Calculated properties

CdHgSb4S8 (space group C2/m) | r²SCAN+D3(BJ) | average bond length from Hg to its 2 closest atoms: 2.376 Å | average bond length from Cd to its 2 closest atoms: 2.531 Å